Calculations on perovskite-type BRh3Sc with PBE yield an E_form of -0.8 eV per atom.

With PBEsol, we obtain for NaTiS2 [R-3m] (on the lattice of NaCrS2) a D(E) averaged from about 0.2 eV below to about 0.2 eV above E_F of 0.612 states/eV per atom, a mean magnitude of the group velocity on the Fermi surface of 2.902 10⁵ m/s, a near-E_F spin polarization of 20.20 % and a highest spin magnetic moment among all atomic sites of 0.309 μB.